SrCa2BiN3 [C2/m]
functional: hybrid DFT (HSE06)
computed band gap: 0.00 eV

Ti5Fe2AlC5 [P4/mmm]
functional: DFT (r2SCAN)
volume: 10.8 Å³/atom

LaNbGe3 [P63/mmc]
functional: DFT (r2SCAN)
density: 7.18 g/cm³
energy above competing phases: -29 meV/atom
cohesive energy: 5.07 eV/atom
states at Fermi level: 0.52 per eV per atom

RaGeF6 [F-43m]
functional: hybrid DFT (HSE06)
computed band gap: 8.76 eV